HSE06 (partly with r²SCAN force constants) + T-matrix and Boltzmann transport predicts that Gd on Ga's site in β-Ga2O3 in C2/m (octahedral Ga site, neutral, 1e20 defects/cm³, averaged over directions) (remark: the same calculation in r2SCAN missed its lab check) has a lattice thermal conductivity κ_L at 300 K in the mass-only approximation for defect scattering of 14.6 W/m-K and a LTC at 300 K with the defect modelled solely by changes in interatomic force constants of 13.6 W/m-K.

PBEsol (partly with r²SCAN force constants) + T-matrix and Boltzmann transport gives arsenic at an interstitial site (As_{i}) in ZnInGaO4 (indium gallium zinc oxide) in R3m, #160 (ordered cell, q = +3, no phonon-electron scattering, isotropic average) (remark: the same calculation in r2SCAN missed its lab check on dopants that give free carriers; the defect's scattering is probably a little low; rough, as it's largely extrapolated to long waves; the real, disordered material conducts heat much less well; rough, as an atom is too loosely held to be harmonic) a lattice part of the thermal conductivity at 300 K with 1 × 10²¹ defects per cm³ of 4.52 W/m-K.

r²SCAN + T-matrix and Boltzmann transport predicts that chlorine at an interstitial site (Cl_{i}) in cubic boron arsenide in F-43m, #216 (defects of charge +1 at 1 × 10²⁰ cm⁻³, no scattering by free electrons or holes) (remark: this method missed its lab check on dopants that give free carriers; rough, as an atom is too loosely held to be harmonic) has a 300 K lattice thermal conductivity with phonon MFPs boundary-limited to 20 nm of 17.8 W/m-K, a 300 K lattice thermal conductivity with phonon MFPs boundary-limited to 100 nm of 44.9 W/m-K and a 300 K lattice thermal conductivity with phonon MFPs boundary-limited to 1000 nm of 85.6 W/m-K.

r²SCAN + T-matrix and Boltzmann transport predicts that interstitial Fe in alpha-Al2O3 in R-3c (charge +3, 1 unpaired electron, no free-carrier scattering, 1e20 defects/cm³, averaged over directions) (remark: this method missed its lab check on dopants that give free carriers; the defect's scattering is probably a little low; leaves out scattering by the defect's spin or reorientation) has a κ_lat at 300 K with defect-induced IFC changes alone (defect mass set to zero) of 29.8 W/m-K.

r²SCAN + T-matrix and Boltzmann transport gives a sulfur-for-carbon substitution (SC) in 3C-silicon carbide (charge state +1, 1 unpaired electron, free-carrier scattering neglected, defect concentration 1 × 10²⁰ cm⁻³) (remark: this method missed its lab check on dopants that give free carriers; leaves out scattering by the defect's spin or reorientation; may not be converged in the phonon mesh; sensitive to a small gap between the defect's levels) a lattice thermal conductivity κ_L at 300 K in the mass-only approximation for defect scattering of 392 W/m-K.

HSE06 (partly with r²SCAN force constants) + T-matrix and Boltzmann transport predicts that a gallium-for-tin substitution (GaSn) in rutile tin dioxide (defects of charge +1 at 1 × 10²⁰ cm⁻³, no scattering by free electrons or holes) (remark: the same calculation in r2SCAN missed its lab check on dopants that give free carriers; the defect's scattering is probably a little low) has a phonon thermal conductivity normal to the c-axis at 300 K of 28.3 W/m-K and a phonon thermal conductivity parallel to the c-axis at T = 300 K of 39.0 W/m-K.

HSE06 (partly with r²SCAN force constants) + T-matrix and Boltzmann transport gives arsenic at an interstitial site (As_{i}) in c-boron phosphide (+1 charge state, excluding phonon scattering by free carriers) (remark: the same calculation in r2SCAN missed its lab check on dopants that give free carriers; from a small supercell, whose images affect the defect strongly) a lattice thermal conductivity (LTC) with 1 × 10^17 defects/cm^3 at T = 300 K of 528 W/m-K, a κ_L at 300 K with 1 × 10¹⁸ defects/cm³ of 476 W/m-K, a phonon contribution to the thermal conductivity at 300 K with 1 × 10¹⁹ defects per cm³ of 313 W/m-K and a 300 K lattice thermal conductivity at a defect density of 1E20 cm-3 of 127 W/m-K.

HSE06 (partly with r²SCAN force constants) + T-matrix and Boltzmann transport gives sodium at an interstitial site (Na_{i}) in wurtzite zinc oxide (defects of charge +1 at 1 × 10²⁰ cm⁻³, no scattering by free electrons or holes) (remark: the same calculation in r2SCAN missed its lab check on dopants that give free carriers; the defect's scattering is probably a little low) a phonon thermal conductivity normal to the c-axis at 300 K of 38.8 W/m-K and a phonon thermal conductivity parallel to the c-axis at T = 300 K of 40.0 W/m-K.

PBEsol (partly with r²SCAN force constants) + T-matrix and Boltzmann transport gives strontium on a lattice site (SrSi) in diamond cubic silicon in Fd-3m, #227 (+1 charge state, 1 unpaired spin, Sr displaced from the lattice site on relaxation, without phonon-carrier scattering) (remark: the same calculation in r2SCAN missed its lab check on dopants that give free carriers; leaves out scattering by the defect's spin or reorientation; rough, as it's largely extrapolated to long waves; rough, as its spin state depends on the k-points; rough, as an atom is too loosely held to be harmonic; rough, as it relaxed to another structure than r2SCAN's; that move may be an artifact of one k-point; sensitive to a small gap between the defect's levels) a lattice part of the thermal conductivity at 300 K with 1 × 10²¹ defects per cm³ of 7.00 W/m-K.

r²SCAN + T-matrix and Boltzmann transport gives a tin-for-arsenic substitution (SnAs) in zinc-blende indium arsenide (charge state +1, 2 unpaired electrons, free-carrier scattering neglected, defect concentration 1 × 10²⁰ cm⁻³) (remark: this method missed its lab check on dopants that give free carriers; the defect's scattering is probably a little low; leaves out scattering by the defect's spin or reorientation; rough, as its electronic state depends on the k-points; the host's gap nearly or wholly closes in this functional; sensitive to a small gap between the defect's levels) a LTC at 300 K with the defect modelled solely by changes in interatomic force constants of 12.6 W/m-K.

HSE06 (partly with r²SCAN force constants) + T-matrix and Boltzmann transport predicts that a boron-for-hafnium substitution (BHf) in monoclinic hafnium oxide in P2_1/c, #14 (q = +3, B relaxed off-site to a vacancy–interstitial-like geometry, no electron–phonon scattering, isotropic average) (remark: the same calculation in r2SCAN missed its lab check on dopants that give free carriers; the defect's scattering is probably a little low; the host's anharmonic force constants fit less well than usual) has a lattice thermal conductivity (LTC) with 1 × 10^17 defects/cm^3 at T = 300 K of 13.0 W/m-K, a κ_L at 300 K with 1 × 10¹⁸ defects/cm³ of 13.0 W/m-K, a phonon contribution to the thermal conductivity at 300 K with 1 × 10¹⁹ defects per cm³ of 12.4 W/m-K, a 300 K lattice thermal conductivity at a defect density of 1E20 cm-3 of 9.01 W/m-K and a lattice part of the thermal conductivity at 300 K with 1 × 10²¹ defects per cm³ of 4.05 W/m-K.

r²SCAN + T-matrix and Boltzmann transport predicts that titanium at an interstitial site (Ti_{i}) in ZB gallium arsenide (defect charge +1, spin moment 3 μ_B, phonon-electron scattering not included) (remark: this method missed its lab check on dopants that give free carriers; the defect's scattering is probably a little low; leaves out scattering by the defect's spin or reorientation) has a lattice thermal conductivity (LTC) with 1 × 10^17 defects/cm^3 at T = 300 K of 42.5 W/m-K, a κ_L at 300 K with 1 × 10¹⁸ defects/cm³ of 42.3 W/m-K, a phonon contribution to the thermal conductivity at 300 K with 1 × 10¹⁹ defects per cm³ of 39.8 W/m-K, a 300 K lattice thermal conductivity at a defect density of 1E20 cm-3 of 28.1 W/m-K and a lattice part of the thermal conductivity at 300 K with 1 × 10²¹ defects per cm³ of 12.8 W/m-K.